Calculated properties

## BiPd14Pt (Amm2)
r2SCAN results
length of lattice vector a: 9.134 Å
length of lattice vector b: 5.651 Å
length of lattice vector c: 9.613 Å

## SrMnF6 (R-3m)
PBEsol results
length of lattice vector a: 7.112 Å
length of lattice vector c: 6.742 Å
calculated density: 4.327 g/cm3
average nearest-neighbor distance ⟨d_NN⟩: 1.917 Å
average bond length from Sr to its 12 closest atoms: 2.680 Å
measured: a = 7.02, c = 6.78 Å (BaGeF6 type, powder, X-ray diffraction), density 4.43 g/cm³ (BaGeF6 type, powder, X-ray density)

## RuMoNb6 (I4/mmm), Au substituting for Ru, substitution level 1/4
r2SCAN results
DOS within ~0.4 eV of E_F: 0.709 states/eV per atom

## Ta11NbCr4 (Pm-3m)
PBEsol results
DOS within ~0.4 eV of E_F: 1.193 states/eV per atom
ΔE_mix vs. Fm-3m Nb3Cr and Fm-3m Ta3Cr: -6.331 meV atom⁻¹

## AgPtZrMg (F-43m), Ti substituting for Zr, substitution level 1/8
PBEsol results
DOS within ~0.4 eV of E_F: 0.638 states/eV per atom

## AlAg2BSe4(100) (I-4), 11.5 Å slab
r2SCAN results
remark: doubtful: it includes the strain energy of another functional's geometry
surface energy per unit area: 0.66 J/m^2

## Al3Zn (C2/m)
r2SCAN results
incompressibility: 91 GPa

## Hf3Te2 (I4/mmm), Sn substituting for Hf (10-fold site), substitution level 1/15
optB88-vdW results
DOS within ~0.4 eV of E_F: 0.534 states/eV per atom

## SnHf2S6 (P-31m), sheet, 2L
optB88-vdW results
hole effective mass (harmonic mean over directions): 0.304 m₀

## In2PAs (R3m), Si substituting for P (site 1 of 4), substitution level 1/12
HSE06 results
calculated widest DOS gap near the Fermi level E_F: 0.642 eV
calculated energy gap between occupied and unoccupied states: 0.000 eV

## SnGaBiTe (R3m), sheet, 1L
r2SCAN results
remark: doubtful: it includes the strain energy of another functional's geometry
enthalpy of formation: -0.13 eV atom⁻¹

## FrAsH (C2/m), neutral H vacancy, 36-atom cell
r2SCAN results
mean outward NN displacement Δr around the defect: -0.158 Å
maximum host-atom displacement: 0.172 Å